DFT results

formula; functional; remark; thermochemical threshold energy at 0 K [eV]
the gas-phase ion-pair formation e⁻ + SiF2(OSiH3) → SiF(OSiH3)⁺ + F⁻ + e⁻; B2GP-PLYP-D3(BJ)//ωB97X-D3(BJ); not checked against measurements; 10.60